We ran rev-vdW-DF2//r2SCAN+rVV10 on the reaction O-H* + benzaldehyde → O-(benzaldehyde·H)* on SiOCH, modeled as methylated amorphous SiO<sub>2</sub> with 2.8 Si-CH<sub>3</sub> and 1.4 OH per nm² (1.45 nm² cell) (remark: not checked against measurements; one patch of a glass that a learned potential made; the slab may have a lower form) and found that its energy change of reaction from isolated reactants to adsorbed products is -0.49 eV.
We ran PBEsol on Mg-V co-doped wurtzite AlN with 33.3% Mg and 16.7% V on the cation sites (stress-free, one quasi-random Al24Mg16V8N48 cell, single domain) (remark: the same calculation in r2SCAN+rVV10 missed its lab check; the gap is narrow, which makes responses unsure; functionals disagree widely) and found that its piezoelectric charge coefficient (d33) is 26.8 pm/V and its d<sub>33</sub>,f of a substrate-clamped film along the c axis is 15.23 pm/V.
When Ca-Ge co-doped wurtzite AlN with 12.5% Ca and 12.5% Ge on the cation sites (stress-free, one quasi-random Al36Ca6Ge6N48 cell) is calculated with r2SCAN (remark: not checked against measurements), the a-axis length is 3.194 Å and the lattice constant c is 5.099 Å.
We ran r2SCAN+rVV10//rev-vdW-DF2 on the reaction Ni(iPr-amd)* → Ni* + iPr-amd* on Ni-terminated δ-Ni2Si(100) (axes b < a < c) (iPr-amd: N,N'-diisopropylacetamidinate) (remark: this method puts whole depositions too far uphill) and found that its Δ<sub>r</sub>E for separately adsorbed species is 0.20 eV.
When a 2-atom Mo cluster on TiN(111), with a full layer of F in the places of the next N (lowest heaped or upright form) is calculated with r2SCAN+rVV10 (remark: an idealized termination), the shortest Mo-Mo internuclear distance in the cluster is 1.99 Å, the nearest-neighbour distance to surface F is 2.59 Å, the overall charge state of the cluster from Bader charge analysis is 0.40 e, the cluster net spin magnetic moment from Hirshfeld analysis is 0.5 Bohr magnetons and the adhesion energy of the cluster to the support, without cluster relaxation energy (positive = attractive) is 0.35 eV.
When HfCp(NMe2)3 adsorbed on Si(111), with one H on each top Si atom (coverage 0.87 per nm², intact) is calculated with r2SCAN+rVV10, the shortest nonbonded distance from Hf of the adsorbed species to H of the substrate surface is 3.60 Å, the largest Hf-C bond length change upon adsorption is -0.052 Å and the largest Hf-N bond length change upon adsorption is 0.021 Å.
We ran harmonic transition-state theory on optB88-vdW//rev-vdW-DF2 on the bond-breaking step N<sub>2</sub>H<sub>4</sub>* → NH<sub>2</sub>NH* + H* on bromine-precovered molybdenum (110), 3.6 Br nm⁻² (1.12 nm² cell) (remark: the same calculation in rev-vdW-DF2 missed its lab check on clean surfaces' barriers; any barrier to entering the layer is left out) and found that its log10 of the reactive sticking coefficient at 300 °C, neglecting site blocking by the layer is 0.0.
When the reaction Si(CH3)2(CHCH2)* → Si(CH3)2* + CH2CH* on Al-terminated θ-CuAl2(001) is calculated with r2SCAN+rVV10//rev-vdW-DF2 (remark: not checked against measurements), the Δ<sub>r</sub>E for separately adsorbed species is -0.32 eV.
When Br atom transfer from adsorbed TaBr<sub>4</sub> to the Al-terminated Al<sub>3</sub>Ta(110) surface, leaving TaBr<sub>3</sub>* is calculated with harmonic transition-state theory on RPBE//rev-vdW-DF2, the log10 k<sub>fwd</sub> (s⁻¹) at 200 °C is 9.7, the log10 k<sub>fwd</sub> (s⁻¹) at 300 °C is 10.2, the log10 k<sub>fwd</sub> (s⁻¹) at 400 °C is 10.6 and the log10 of the reverse reaction rate per site in s⁻¹ at unit coverages and 300 °C is 7.2.
When gaseous SF4Br⁺ (singlet, in loosely held pieces, cation of: bromotetrafluorosulfur) is calculated with ωB97X-D3(BJ), the minimum interatomic separation between S and F is 1.516 Å and the sulfur–bromine distance is 3.924 Å.
When a freestanding ZrO<sub>2</sub> membrane with (111) faces and 5 cation layers, derived from the polar oIII polymorph (Pca2_1) (polar axis c, with 4 H2O taken up on each face per 46 Å² cell) is calculated with r2SCAN+rVV10 (remark: not checked against measurements; includes the effect of the field from its faces' net charge), the slab energy in excess of the bulk crystal and free H<sub>2</sub>O at 0 K, divided by the total area of both surfaces is -0.183 J m-2 and the energy with respect to the bulk monoclinic (P21/c) phase and isolated H<sub>2</sub>O at 0 K is -17.6 meV per cation.
When Cl adatom on the Si-terminated (111) surface of CoSi<sub>2</sub> is calculated with RPBE//rev-vdW-DF2 (remark: the same calculation in rev-vdW-DF2 missed its lab check on binding energies), the adsorption Gibbs free energy ΔG<sub>ads</sub>(T, p) at T = 200 °C and p = 10 Pa, harmonic approximation is -1.75 eV, the adsorption Gibbs free energy ΔG<sub>ads</sub>(T, p) at T = 300 °C and p = 10 Pa, harmonic approximation is -1.54 eV and the adsorption Gibbs free energy ΔG<sub>ads</sub>(T, p) at T = 400 °C and p = 10 Pa, harmonic approximation is -1.33 eV.